hexagonal germanium (space group P6_3/mmc), (0001) ESF, repeat distance 56 Å by TASK on r2SCAN geometries (remark: not checked against measurements; a shift away from the gap comes only from the repetition) -> computed band gap narrowing -0.029 eV, valence band edge relative to the perfect crystal's -0.021 eV, conduction band edge relative to the perfect crystal's 0.008 eV
melt-quenched amorphous InGaZnO4 (quench rate 270 K/ps), Ga atom (bonded to 4 O; 3.18 Å from the defect) at interstitial H (charge -1; as a hydroxyl; nearest metals Zn at 2.1 Å, Ga at 2.3 Å, Ga at 2.5 Å, In at 2.9 Å and In at 3.2 Å) by HSE06 on r2SCAN geometries (remark: such values missed their lab check; a learned potential made the glass; metals trap two of the electrons, and in HSE06 such forms are almost never as stable as charge +1; includes a lasting rearrangement of the glass) -> quadrupole coupling C_Q of ⁷¹Ga 21.2 MHz
H_i defect in amorphous In-Ga-Zn oxide, cation ratio In:Ga:Zn = 4:2:3, sample #5 (168 atoms), Fermi level at the CBM, relative to ½H2 by HSE06 (relaxed in HSE06) (remark: a learned potential made the glass; the activation energy is too high, to judge by measurements; the highest saddle's energy is only estimated) -> lowest formation energy plus long-range migration barrier (charge +1) 0.25 eV
CO⁺ + Au + 2e⁻ fragmentation channel of gas-phase Au(CO) under electron ionization by CCSD(T)//ωB97X-D3(BJ) (remark: not checked against measurements) -> thermochemical threshold energy at 0 K 14.54 eV
gas-phase reaction MoCl4(thf)2 + SiH4 → MoHCl3(thf)2 + SiH3Cl, thf: tetrahydrofuran by ωB97M-V//PBE0-D3(BJ) (remark: not checked against measurements) -> reaction enthalpy at 298 K 33.5 kJ/mol, Gibbs energy of reaction at 298 K and 1 bar 22 kJ/mol, Gibbs energy of reaction at 500 K and 1 bar 15 kJ/mol, Gibbs energy of reaction at 700 K and 1 bar 8 kJ/mol
Al3Ir (space group P63/mmc), interstitial Al by DFT (r2SCAN) (remark: not checked against measurements; may depend on the cell's size; may not be converged with the cell's size; uses lower magnetic states in which it wasn't relaxed; the crystal distorts easily, so it may depend on the cell; an unusually large prefactor, for which the harmonic approximation is untested) -> Vineyard attempt frequency (along c) 410000 THz
AlN(0001), with NH2 on three in four of the top Al atoms and NH3 on the rest, after replacing 9.0 NH2 per nm² by Br, 1.00 nm² cell by r2SCAN+rVV10 (remark: a rebuilt layer, which a real surface needn't reach; from a provisional projection; the polar slab has an unscreened field) -> mean ICOHP of the intact back bonds to N before the modification (surface Al bonded to 1 Br of the added atoms) -5.56 eV, mean ICOHP of the intact back bonds to N after the modification (surface Al bonded to 1 Br of the added atoms) -5.60 eV
gas-phase abstraction Ru(EtCp)2 + H → Ru(cyclo[C(CH2CH2)CHCHCHCH])(EtCp) + H2 by transition-state theory with Eckart tunneling on ωB97M-V//ωB97X-D3(BJ) (remark: not checked against measurements) -> log10 of the rate constant in cm³ molecule⁻¹ s⁻¹ (100 °C, high-pressure limit) -15.7, log10 of the rate constant in cm³ molecule⁻¹ s⁻¹ (200 °C, high-pressure limit) -14.7, log10 of the rate constant in cm³ molecule⁻¹ s⁻¹ (300 °C, high-pressure limit) -14.0, log10 of the rate constant in cm³ molecule⁻¹ s⁻¹ (400 °C, high-pressure limit) -13.5
amorphous HfO2 with 6.7 OH per 100 Å² of surface, dichlorobis(cyclopentadienyl)hafnium adsorbed on a full inhibitor layer of (dimethylamino)trimethylsilane (bound by SiMe3(NMe2) + H* → SiC3H9* + C2H7N; 2.5 per nm²), surface cell area 1.19 nm², p = 10 Pa by transition-state theory on r2SCAN+rVV10 (remark: not checked against measurements; one patch of a glass that a learned potential made; with estimated vibrations) -> log10 of the equilibrium fractional coverage by the intact molecule, ignoring reactions (250 °C) -7.1
the reaction CNC(CH2)NC* → CH2CNC* + CN* on Ru(0001) precovered with 9.8 O per nm², 1.02 nm² cell by optB88-vdW//rev-vdW-DF2 (remark: not checked against measurements) -> reaction energy (each species adsorbed separately) 1.31 eV
shorted parallel-plate capacitor made of (0001)-oriented WZ GaN and (111)-oriented, carbon-terminated TaC electrodes, 8 cation planes thick, rock-salt TaC strained to fit the film, single domain, at the interface that the polarization points away from by r2SCAN+rVV10 (remark: not checked against measurements; an interface reacted) -> areal density of contacts from the film's N to the electrode's Ta 34.2 per nm², shortest length of contacts from the film's N to the electrode's Ta 2.21 Å, mean length of contacts from the film's N to the electrode's Ta 2.23 Å
clean NiSi(010) surface (indexed in Pnma with b as the shortest axis), B atom (bonded to 4 H and B) of intact adsorbed B2H6, at a coverage of 0.89/nm² by RPBE ΔSCF on r2SCAN+rVV10 geometries (remark: its lab check passed, but had no case like this; the thin slab distorts; the surface is metastable, as it has a lower form; at best metastable, as a reacted form is lower; a bond of the surface opens) -> core-level B 1s binding energy (from the Fermi level, calibrated to one measured line) 189.39 eV